Ga4SnO7 in Pmn21, No. 31, small electron polaron by r2SCAN (remark: no self-trapped carrier was found) -> E_trap 0.00 eV
sodium tetraamidogallate(010) surface in P21/c, No. 14, terminated by 2 H (out of N6H4) over N (out of NaGaNH2), 2 H, H, NaGaH2 (out of NaGaNH2), H, N6H2 (out of N6H4), H and NaGaNH2 by r2SCAN+rVV10 -> occupied surface-state energy referenced to the valence band top 0.85 eV, direction-averaged surface stress (tensile positive) 0.1 N/m
ScGe1−xGax (x = 0.5) in Cmcm, No. 63, disordered solid solution by r2SCAN -> average Sc–Ge nearest-neighbor distance 2.88 Å, average Sc–Ga nearest-neighbor distance 2.89 Å, average first-neighbour Ge–Ge interatomic distance 2.61 Å, average Ge–Ga nearest-neighbor distance 2.55 Å, average first-neighbour Ga–Ga interatomic distance 2.52 Å
Th6Mn23-type Zr6Fe23(111) surface, terminated by 3 Fe over 3 Zr by r2SCAN -> vacuum work function 3.9 eV